Simulation summary

1. Al(CH3)2 adsorbed on Al/Ni-terminated NiAl(110) precovered with 3.7 (Cp) per nm², 1.64 nm² cell: optB88-vdW//rev-vdW-DF2 (remark: the same calculation in rev-vdW-DF2 missed its lab check on clean surfaces; an adsorbed state may be short-lived; the clean surface's cell may differ in width) change in adsorption energy from the clean surface (positive if weaker) 0.57 eV
2. beta-silicon nitride, interstitial C, net magnetization 1 μB (q = -1), 0 μB (q = -2), metastable geometry for q = -1: r2SCAN meta-GGA (remark: from an extrapolated curve; such barriers missed their lab check, and real ones can be far lower) classical capture barrier from the configuration-coordinate curves (hole capture at charge -2) 0.36 eV
3. the gas-phase dissociative electron attachment e⁻ + StBu → (CH3)2CS⁻ + CH3, parent molecule: tert-butanethiyl radical: PBE0-D3(BJ)//ωB97X-D3(BJ) (remark: not checked against measurements) thermochemical threshold energy at 0 K 1.04 eV
4. clean GaN(000-1)-2×2 with Ga adatoms, reaction C3H8(g) → CH(CH3)2* + H* (dissociative adsorption; CH(CH3)2 goes to the Ga adatom and H to the N rest atom) at an adatom and the nearest rest atom (bare Ga and bare N), 1.05 nm² cell: r²SCAN+rVV10 (remark: this method missed its lab check on barriers) activation barrier (from the adsorbed state) 1.11 eV, transition-state energy (relative to the separated reactants) 0.62 eV, reverse barrier 3.21 eV, overall barrier (largest rise from any state to a later one) 1.11 eV
5. NH₂ adsorbate on chlorinated P2_1/c HfO₂(-111), 2.3 terminal and 6.9 bridging Cl nm⁻², undissociated, 0.76 molecules/nm²: ωB97M-V//r²SCAN+rVV10 (remark: not checked against measurements) adsorption energy (negative if bound) -0.73 eV
6. 4H-SiC (P63mc), vacancy of C next to a vacancy of C, 4H polytype, charge -1, spin 1/2, on the quasi-cubic site of C and the quasi-cubic site of C, about C1 symmetry, nucleus: Si with 3 C at 1.88 to 1.89 Å, with the most spin: HSE06 hybrid DFT net spin on the atom (in its Voronoi cell) 0.373 electrons, net s spin on the atom (in its PAW sphere) 0.047 electrons, net p spin on the atom (in its PAW sphere) 0.138 electrons, net d spin on the atom (in its PAW sphere) 0.001 electrons
7. vitreous GeSe₂, reaction Se-Se + HF → Se-F + H-Se of one molecule with one Se-Se bond, at one 2.31 Å bond picked as typical, with the attacked Se bonded to 1 Se and 1 Ge, and the leaving Se to 1 Se and 1 Ge at an angle of 100° to the bond, with the molecule beside it, before it reacts: r²SCAN+rVV10 (remark: a learned potential made the glass) distance from the attacked Se to the leaving Se 2.31 Å, distance from the attacked Se to the molecule's F 5.13 Å, distance from the molecule's F to the transferred H 0.95 Å, distance from the leaving Se to the transferred H 5.04 Å
8. O vacancy with 2 H added, near the interface between amorphous SiO₂ and the amorphous InGaZnO₄ beneath it (model 2), at a depth of 1.7 Å in amorphous SiO₂ from interface 1: HSE06 hybrid DFT (remark: one site in one model) net spin moment (charge state 0) 0.00 μB
9. an isolated pair of neutral Ne and Ir atoms, lowest electronic state found, relative to the separate atoms: scalar-relativistic CCSD(T) (remark: not checked against measurements) interaction energy (0.3 Å apart) 4711.3 eV, interaction energy (0.35 Å apart) 3143.5 eV, interaction energy (0.4 Å apart) 2185.1 eV, interaction energy (0.45 Å apart) 1563.7 eV, interaction energy (0.5 Å apart) 1136.4 eV, interaction energy (0.6 Å apart) 617.4 eV
10. bare Co(0001), tetrakis(dimethylamido)hafnium adsorbed on a full inhibitor layer of 3-hexyne (bound by hexyne → C6H9* + ½ H2; 3.4 per nm²), 1.47 nm² cell: transition-state theory on rev-vdW-DF2//r²SCAN+rVV10 (remark: not checked against measurements; with estimated vibrations) log10 of the rate constant of molecular desorption in s⁻¹ (150 °C) 12.6
11. cubic dysprosia, Sb incorporated on the Dy sublattice, Wyckoff 8a site, 6-fold coordinated by O, mean neighbour distance 2.28 Å: r²SCAN with HSE06 band edges (remark: the host's gap may be too narrow; 4f levels left out) transition level above valence band (+2/0) 3.16 eV, transition level below conduction band (+2/0) 2.29 eV, transition level above valence band (0/-2) 4.58 eV, transition level below conduction band (0/-2) 0.87 eV
12. adsorbate-free m-ZrO₂(-111), etch step *Zr + *OH + HCl(g) → *Zr-Cl + H2O(g) (HCl turning OH into H2O; once the site has reacted with 1 HCl), surface unit cell of 1.33 nm²: RPBE//r²SCAN+rVV10 (remark: not checked against measurements) activation barrier (from the adsorbed state) 0.05 eV, transition-state energy (relative to the separated reactants) 0.08 eV, reverse barrier (from the adsorbed products) 0.37 eV
13. bare rutile TiO2(110), ordered monolayer of the phosphonic acid C8H19O3P (R-PO(OH)2 → RPO3H* + H*, R = octyl, H* on a surface anion), 3.49 molecules/nm², 2 per cell: r²SCAN+rVV10 on rev-vdW-DF2 geometries (remark: not checked against measurements; sensitive to the slab's thickness; protons moved, so the layer isn't quite the equation's product) reaction energy per molecule (from the uncoated surface and the gas, negative if favourable) -3.20 eV
14. gaseous ZnEt(NH2), name: amido(ethyl)zinc: ωB97X-D3(BJ) Hirshfeld charge on the Zn atom 0.51 e, Hirshfeld charge on the ethyl ligand -0.23 e, Hirshfeld charge on the amido ligand -0.28 e
15. the gas-phase dissociation MoF4(NH2)⁺ → MoF3(NH2) + F⁺: ωB97M-V//ωB97X-D3(BJ) (remark: not checked against measurements) dissociation energy at 0 K 12.40 eV
16. one Rh atom on defect-free freestanding single-layer 1H-MoS₂: rev-vdW-DF2 on r²SCAN+rVV10 geometries (remark: the same calculation in r2SCAN+rVV10 missed its lab check) binding energy (at its deepest site, against the free atom, positive if bound) 3.29 eV, energy relative to the free atom (at the transition state for passing through) 0.72 eV
17. reaction Ta(HN(CH3)2)(N(CH3)2)(NH)* → Ta(N(CH3)2)(NH)* + HN(CH3)2* on N-terminated ε-TaN(10-11): r²SCAN+rVV10//rev-vdW-DF2 (remark: the same calculation in rev-vdW-DF2 missed its lab check) activation barrier from the adsorbed reactant 1.43 eV
18. Si-terminated HfSi(210) slab with CNH₂ adsorbed (bulk axes b < c < a): r²SCAN+rVV10//rev-vdW-DF2 (remark: the same calculation in rev-vdW-DF2 missed its lab check) formation energy (against CH4(g), NH3(g) and H2(g)) 1.36 eV
19. gas-phase dissociative electron attachment e⁻ + Ti(NH2)(NMe2) → Ti(NH2)⁻ + NMe2: PBE0-D3(BJ)//ωB97X-D3(BJ) (remark: not checked against measurements; a structure keeps a stray imaginary mode) thermochemical threshold energy at 0 K 2.88 eV
20. the reaction Al(CH3)3I* → Al(CH3)3* + I* on Cu(111): harmonic transition-state theory on optB88-vdW//rev-vdW-DF2 (remark: the same calculation in rev-vdW-DF2 missed its lab check on barriers; an adsorbate has partly split; only an estimate, as no saddle converged) log10 of the forward rate constant in s⁻¹ (200 °C) 11.7, log10 of the forward rate constant in s⁻¹ (300 °C) 11.9, log10 of the forward rate constant in s⁻¹ (400 °C) 12.0
21. adsorbed AlCl₂I on Al-terminated θ-CuAl₂(001): detailed balance with unit sticking on rev-vdW-DF2 (remark: this method missed its lab check on binding energies) log10 of the desorption rate constant in s⁻¹ (200 °C) -3.5, log10 of the desorption rate constant in s⁻¹ (300 °C) 0.0, log10 of the desorption rate constant in s⁻¹ (400 °C) 2.4
22. chain-C6 adsorbed on Si-terminated IrSi(011) (axes b < a < c), chain-C6: a chain of bare carbon atoms: rev-vdW-DF2 net Bader charge on the adsorbate -1.81 e, work function change on adsorption (one adsorbate per 1.57 nm²) 0.37 eV, highest harmonic wavenumber of the adsorbate 2047 cm-1
23. boron arsenide (BAs) (F-43m), Cd replacing B at the coherent twin interface with (111) twin plane, rotational twin, charge state -1: r²SCAN (VASP) (remark: not checked against measurements; uncertain by about 0.005 eV from the potential step across the fault) segregation energy (on the site nearest the fault plane, negative if bound, from the side of the polar fault on which the guest's energy is lower) -0.160 eV
24. tungsten disilicide (WSi₂) (I4/mmm), freestanding 1.65-nm-diameter nanowire oriented along the [110] direction, 72 atoms per unit cell, composition W₂₄Si₄₈: r2SCAN meta-GGA (remark: magnetic here, unlike the bulk, perhaps spuriously; functionals differ widely on its moments; its moments gain little, and may vanish with more k-points) density of states at the Fermi level 0.397 states/(eV atom)
25. otherwise hydrogen-terminated Si(110) surface, band of the scissor of SiH2 bonded to C and Si (one mode per cell) at the reacting site after the step SiH3CH3(g) → SiH2CH3* + H* (at two bonded surface atoms (bare Si and bare Si)), 1.3 nm² supercell: DFT (PBEsol) (remark: not checked against measurements; the product may have lower forms; rough, from few k-points) infrared intensity (per cell, summed over both in-plane directions) 140 km/mol
26. the gas-phase dissociation RuCp(allyl)(CO)⁻ (rearranged) → RuCp(CO)⁻ + allyl: ωB97M-V//ωB97X-D3(BJ) (remark: not checked against measurements; the ion is at best metastable) dissociation energy at 0 K 2.37 eV
27. amorphous In-Ga-Zn-O (In:Ga:Zn = 2:1:1), O atom (neighbours Zn at 1.97 Å (which has 4 O), In at 2.26 Å (5 O), In at 2.26 Å (4 O), In at 2.27 Å (6 O); 3.41 Å from the defect) at an O vacancy (charge +1; the missing O was bonded to 2 In and 1 Ga; nearest metals In at 1.9 Å, Ga at 2.2 Å, In at 2.2 Å, Zn at 3.8 Å and In at 3.9 Å): HSE06 on r²SCAN geometries (remark: a learned potential made the glass; this form is never the stable one in HSE06) net s spin on the atom (in its PAW sphere) 0.003 electrons, net p spin on the atom (in its PAW sphere) 0.049 electrons
28. reaction Rh(CH2CHCHCH2)(Cp)* + O* → Rh(cyclo[CCHCHCHCH])(CH2CHCHCH2)* + OH* on Rh(211): optB88-vdW//rev-vdW-DF2 (remark: the same calculation in rev-vdW-DF2 missed its lab check; DFT didn't follow the whole path) activation barrier from the separately adsorbed reactants 1.67 eV
29. ordered Hf₀.₅Zr₀.₅O₂ (Pc), complex formed by W incorporated on the Hf sublattice and interstitial H, ordered alloy, ground-state structure in each charge state: r2SCAN meta-GGA (remark: not checked against measurements) transition level above valence band (0/-1) 3.43 eV, pressure coefficient of the transition level's height above the valence band (0/-1) 30 meV/GPa, pressure coefficient of the transition level's depth below the conduction band (0/-1) -17 meV/GPa
30. bare (110) face of tungsten, reaction MoCl5 → MoCl4* + Cl* at a full inhibitor layer of 1-hexene (bound by BuCHCH2 → C6H11* + ½ H2; 3.4 per nm²), supercell area 1.48 nm², p_gas = 10 Pa: transition-state theory on rev-vdW-DF2//r²SCAN+rVV10 (remark: not checked against measurements; from a constrained structure, not a true saddle; the inhibitors move aside, over an unknown barrier; the rate leaves out the wait in a deeper state, so may be far too fast; the top may be a constrained point on the way into the layer; with estimated vibrations) log10 of the reaction probability per collision (400 °C) 0.0
31. the gas-phase dissociation Me2SO2⁻ (in loosely held pieces) → CH3SO2CH2⁻ + H, parent molecule: dimethyl sulfone: ωB97M-V//ωB97X-D3(BJ) (remark: not checked against measurements; the ion is at best metastable; a dipole-bound anion wouldn't show in this basis) dissociation energy at 0 K 1.89 eV
32. rock-salt Al₀.₈₃Sc₀.₁₇N doped with 16.7 at.% In (cation basis), zero pressure, one Al₃₂Sc₈In₈N₄₈ SQS: r²SCAN+rVV10 (remark: this method missed its lab check) energy relative to the wurtzite phase 308.0 meV per formula unit